Simulation summary

a normal Si-O bond close to the Si(001)/SiO₂ interface (0.7 Å into the amorphous SiO2 from interface 1, total charge 0, reaction: among the atoms of Si-O + HCl, a step that breaks Cl-H and forms Si-Cl and O-H) was studied in DFT-r2SCAN (remark: one path at one site in one model; a more direct path may be much lower; only H's modes are counted; not checked against measurements), where its zero-point correction to the forward barrier (with hydrogen) equals 0.064 eV, its zero-point correction to the forward barrier (with deuterium) equals 0.045 eV, its zero-point correction to the reverse barrier (with hydrogen) equals -0.022 eV, its zero-point correction to the reverse barrier (with deuterium) equals -0.016 eV, its zero-point correction to the reaction energy (with hydrogen) equals 0.086 eV and its zero-point correction to the reaction energy (with deuterium) equals 0.061 eV.